Calculations on a Ga atom (bonded to 4 O; 3.59 Å from the defect) at an O vacancy (charge 0; the missing O was bonded to 3 In and 1 Zn; nearest metals Zn at 1.6 Å, In at 1.6 Å, In at 2.3 Å, In at 2.5 Å and Ga at 3.6 Å) in a-InGaZnO4 with DFT-r2SCAN (remark: such values missed their lab check; a learned potential made the glass) yield a ⁷¹Ga quadrupole coupling constant (C_Q) of -12.2 MHz and an EFG tensor asymmetry of 0.48.